Within DFT-LDA, CrPt3 [I4/mmm] is found to have a density of states within about 0.4 eV of the Fermi level of 1.133 states/eV per atom and a largest spin moment on one atom of 2.350 μB. Experimentally, CrPt3 (Pm-3m) has an ordered moment of 2.22 μB (for Cr, 300 K, ordered alloy). O substituting for N (next to 2 Hf and 4 Nb) in HfNb4N5 [I4/m] (1 in 20) was studied in r2SCAN meta-GGA, where its density of states within about 0.4 eV of the Fermi level equals 0.312 states/eV per atom. A neutral Hf vacancy in Ca3YHf2As6 [C2/m, #12] (cell size N_atoms = 36) was studied in vdW-DF-cx, where its density of states within about 0.4 eV of the Fermi level equals 0.470 states/eV per atom. Ag substituting for Cu in Zr3NiCu2Al3 [P31m, #157] (on 1 of 6 sublattice sites) was studied in DFT-LDA, where its density of states within about 0.4 eV of the Fermi level equals 0.606 states/eV per atom. A neutral Hf vacancy (site 2 of 2) in Hf4Nb2C3N3 [P2/m] (24-atom cell) was studied in DFT-LDA, where its density of states within about 0.4 eV of the Fermi level equals 0.243 states/eV per atom. Mn5B2Ga [I4/mcm] was studied in r2SCAN meta-GGA, where its density of states within about 0.4 eV of the Fermi level equals 0.482 states/eV per atom, its spin polarisation near the Fermi level equals 0.15 % and its largest spin moment on one atom equals 2.879 μB. Within DFT (PBEsol), Ti4MoAl3 [Cm] is found to have a density of states within about 0.4 eV of the Fermi level of 0.844 states/eV per atom. Ca substituting for Mg in SrMg2AuGa [I4mm, #107] (on 1 of 10 sublattice sites) was studied in DFT (PBEsol), where its density of states within about 0.4 eV of the Fermi level equals 0.587 states/eV per atom.